First-principles data

Crystal & Space group & System & Theory & Remark & Result \\
\hline
Mo$_{2}$Ru$_{3}$Cu$_{2}$Rh & Amm2, No. 38 & - & HSE06 & - & density of electronic states g(E) within roughly 0.2 eV on either side of the Fermi level 0.502 states/eV per atom \\
Ca$_{8}$SnGeP$_{2}$ & I4/mmm, No. 139 & - & HSEsol & - & lowest zone-center optical phonon frequency (negative if imaginary) 77.70 cm^-1 \\
3R beta-CuCNS & R3m & -1% uniaxial strain along [11-20] & r²SCAN & - & static dielectric constant ε$_{0}$ 5.3 \\
HfCoGe$_{2}$ & P4/nmm, No. 129 & - & HSE06 & - & atomic volume 15.6 Å³ per atom \\
Zn$_{2}$AsN$_{3}$ & Cmc2$_{1}$, No. 36 & - & r2SCAN+D4 & - & conduction-band effective mass 0.20 m_e \\
IrNiGe4 & P4/mmm & - & PBEsol & - & calculated bandgap 0.00 eV \\
Mo$_{3}$GaC$_{2}$ & P6$_{3}$/mmc, No. 194 & - & vdW-DF-cx & - & calculated bandgap 0.00 eV \\
Co3Si & Pm-3m & +1.5% biaxial strain in the (111) plane & r²SCAN & doubtful: the run may have ended in a false, metastable or unconverged electronic or spin state & net spin moment 1.06 μB/atom \\
CdHgZn4S6 & P3m1 & - & r²SCAN & - & ΔH$_{f}$ -0.81 eV/atom \\
L12 TiAl$_{3}$ & - & +0.5% axial strain in the [110] direction & HSE06 & - & lowest zone-center optical phonon frequency (negative if imaginary) 266.0 cm^-1 \\
cubic CaSiO$_{3}$ perovskite & - & +1% axial strain in the [001] direction & PBEsol & - & calculated minimum direct energy gap 4.868 eV \\
CsRb2Au3Bi2 & R-3m & - & PBEsol & - & calculated bandgap 0.85 eV \\